Calculated properties

Calculations on interstitial H near the interface of SiO2 on relaxed Si0.75Ge0.25(001) (5.8 Å into the amorphous SiO2 from interface 2, bonded to 1 O at charge +1, bonded to 1 Si at charge -1) with HSE06 (remark: one site in one model; its depth differs with its charge; this method missed its lab check) yield a (+1/-1) charge transition level above the VBM of Si0.75Ge0.25 of 0.52 eV, an E_C − E_t (+1/-1, Si0.75Ge0.25) of 0.49 eV, a trap energy E_T − E_V for the +1/-1 transition, with respect to the a-SiO2 valence band of 4.62 eV and a separation between the amorphous SiO2 conduction-band edge and the +1/-1 trap level, E_C − E_t of 2.85 eV.